First-principles data

InGa3Se2S2 (P3m1, no. 156), ε_[11-20] = +1%, uniaxial | PBE+D3(BJ) | hole mass (harmonic mean over directions) 0.281 m_e | energy relative to the unstrained cell 0.545 meV/atom | uniaxial stress, positive in tension 0.789 GPa
BaSr2Ti3O9 (Cmmm, no. 65) | DFT (PBE) (remark: doubtful) | hole mass (harmonic mean over directions) 1.189 m_e
hafnia (C2/m, no. 12) | vdW-DF2 (remark: doubtful) | hole mass (harmonic mean over directions) 3.849 m_e
MgPbO2 (Amm2, no. 38), -0.5% (010) biaxial strain | DFT (PBEsol) | hole mass (harmonic mean over directions) 0.700 m_e | energy relative to the unstrained cell 0.632 meV/atom | mean in-plane stress, positive in tension -1.096 GPa
Ga3AlAs4 (Pmm2), -1% biaxial strain in the (100) plane | MS2 | hole mass (harmonic mean over directions) 0.171 m_e
ordered Mo0.5W0.5Te2 (P-6m2, no. 187) | DFT (LDA) (remark: doubtful) | hole mass (harmonic mean over directions) 1.200 m_e
YSc2InN4 (Pmm2, no. 25) | DFT (r2SCAN) | hole mass (harmonic mean over directions) 0.418 m_e
TlAl2P3 (I-4m2) | WC | hole mass (harmonic mean over directions) 0.207 m_e
ordered Mg0.5Zn0.5O (P-3m1, no. 164), +2.4% uniaxial deformation along [11-20], cell otherwise fixed | DFT (PBEsol) | hole mass (harmonic mean over directions) 1.200 m_e | energy relative to the unstrained cell 4.967 meV/atom | uniaxial stress, positive in tension 6.811 GPa
Cs2Se3 (Cmc2_1, no. 36) | DFT (r2SCAN) | hole mass (harmonic mean over directions) 2.455 m_e
ordered GeS0.5Se0.5 (P2_1/c, no. 14) | DFT (PBEsol) | hole mass (harmonic mean over directions) 1.100 m_e
NaScHf2O6 (I-42m, no. 121) | DFT (PBE) | hole mass (harmonic mean over directions) 1.250 m_e